Computed values

compound & symmetry & case & theory & remark & result \\
\hline
TiZrSr$_2$O$_6$ & Amm2 & - & LDA+U & - & reciprocal of the direction-averaged inverse hole effective mass 1.727 m₀ \\
BaSrTi2O6 & Fm-3m & -2.4% biaxial strain in the (001) plane & DFT (PBE) & doubtful & reciprocal of the direction-averaged inverse hole effective mass 1.162 m₀ \\
cadmium zirconate & R3c & (10$\bar{1}$0) biaxial strain, ε = +0.5% & DFT (PBEsol) & - & reciprocal of the direction-averaged inverse hole effective mass 2.242 m₀; energy difference ΔE with respect to the unstrained lattice 0.406 meV atom⁻¹; direction-averaged in-plane stress σ$_{ip}$ (positive for tension) 1.201 GPa \\
ordered Si$_{0.5}$Ge$_{0.5}$ & Imm2 & (010) biaxial strain, ε = +0.5% & vdW-DF2 & - & reciprocal of the direction-averaged inverse hole effective mass 0.139 m₀ \\
ordered In$_{0.5}$Ga$_{0.5}$Se & - & freestanding sheet & DFT (PBE) & - & reciprocal of the direction-averaged inverse hole effective mass 3.176 m₀ \\
SrKCO$_3$F & P$\bar{6}$m2 & [0001] axis strained by +4.5%, remaining dimensions unchanged & DFT (LDA) & doubtful & reciprocal of the direction-averaged inverse hole effective mass 1.605 m₀ \\
cubic perovskite yttrium monoaluminate & - & - & AM05 & - & reciprocal of the direction-averaged inverse hole effective mass 0.727 m₀ \\
Sr2HfTiO6 & P4/mmm & - & RPBE & doubtful & reciprocal of the direction-averaged inverse hole effective mass 1.361 m₀ \\